Calculated properties

low-density non-crystalline InGaZnO₄ (mass density 4.75 g/cm³), Ga atom (bonded to 5 O at 1.88 to 2.03 Å), non-defective cell, melt-quench realization 3
functional: r2SCAN with semicore states
remark: such values missed their lab check; a learned potential made the glass
⁷¹Ga quadrupole coupling constant (C_Q): -15.7 MHz